We ran B3LYP-D4/C-PCM with no outer waters on [SbCl3(H2O)](aq) (disphenoidal geometry, multiplicity 1) and found that its maximum harmonic vibrational wavenumber is 3820 cm^-1. We ran B3LYP-D4/C-PCM with no outer waters on [NiF3(H2O)3](aq) (octahedral, spin multiplicity 2) and found that its maximum harmonic vibrational wavenumber is 3813 cm^-1. We ran B3LYP-D4/C-PCM with no outer waters on aqueous [AgI3]²⁻ (trigonal planar, singlet) and found that its maximum harmonic vibrational wavenumber is 118 cm^-1. We ran B3LYP-D4/C-PCM with no outer waters on aqueous-phase [CeCl2(H2O)6]2+ (square antiprismatic, singlet) and found that its maximum harmonic vibrational wavenumber is 3818 cm^-1.